{"formula": "BaGa2GeS6 (BGGS)", "sg": "C2/c, monoclinic", "xc": "r²SCAN+rVV10 shifted to the HSE06 gap", "long-wavelength limit of the optical refractive index n_∞": 2.24, "electronic dielectric constant": 5.01, "real part of the complex refractive index at 589 nm": 2.34, "static electronic birefringence": 0.074, "birefringence (λ = 589 nm)": 0.078, "Abbe coefficient": 17}
{"formula": "ZnMn2(PO4)2", "sg": "C2/c", "xc": "r²SCAN+U shifted to the HSE06 gap", "long-wavelength limit of the optical refractive index n_∞": 1.72, "electronic dielectric constant": 2.96, "real part of the complex refractive index at 589 nm": 1.74, "static electronic birefringence": 0.006, "birefringence (λ = 589 nm)": 0.006, "Abbe coefficient": 58}
{"formula": "CaSn5Te6", "sg": "C2/m", "xc": "r²SCAN+rVV10 shifted to the HSE06 gap", "long-wavelength limit of the optical refractive index n_∞": 5.34, "electronic dielectric constant": 28.5, "real part of the complex refractive index at 589 nm": 4.80, "static electronic birefringence": 0.093, "birefringence (λ = 589 nm)": 1.383, "photon energy hν at the 1 per micron onset of direct absorption [eV]": 0.88}
{"formula": "CaMgO2 (calcium magnesium oxide)", "sg": "Pnma, orthorhombic", "xc": "r²SCAN shifted to the HSE06 gap", "long-wavelength limit of the optical refractive index n_∞": 1.79, "electronic dielectric constant": 3.20, "real part of the complex refractive index at 589 nm": 1.82, "static electronic birefringence": 0.031, "birefringence (λ = 589 nm)": 0.033, "Abbe coefficient": 45}
{"formula": "BaPbAl4O8", "sg": "Imm2", "xc": "r²SCAN shifted to the HSE06 gap", "long-wavelength limit of the optical refractive index n_∞": 1.79, "electronic dielectric constant": 3.22, "real part of the complex refractive index at 589 nm": 1.82, "static electronic birefringence": 0.010, "birefringence (λ = 589 nm)": 0.012, "Abbe coefficient": 38}
{"formula": "La2CoGaO6", "sg": "R-3, rhombohedral", "xc": "r²SCAN+U shifted to the HSE06 gap", "long-wavelength limit of the optical refractive index n_∞": 2.21, "electronic dielectric constant": 4.90, "real part of the complex refractive index at 589 nm": 2.28, "static electronic birefringence": 0.039, "birefringence (λ = 589 nm)": 0.042, "Abbe coefficient": 25}
{"formula": "C12H24CuN10O8", "sg": "P-1", "xc": "r²SCAN+rVV10 shifted to the HSE06 gap", "long-wavelength limit of the optical refractive index n_∞": 1.66, "electronic dielectric constant": 2.75, "real part of the complex refractive index at 589 nm": 1.68, "static electronic birefringence": 0.346, "birefringence (λ = 589 nm)": 0.375, "Abbe coefficient": 39}
{"formula": "Na2PbPuSe4", "sg": "P2/m, monoclinic", "xc": "r²SCAN+rVV10 shifted to the HSE06 gap", "long-wavelength limit of the optical refractive index n_∞": 2.97, "electronic dielectric constant": 8.83, "real part of the complex refractive index at 589 nm": 2.73, "static electronic birefringence": 0.628, "birefringence (λ = 589 nm)": 0.221, "photon energy hν at the 1 per micron onset of direct absorption [eV]": 0.79}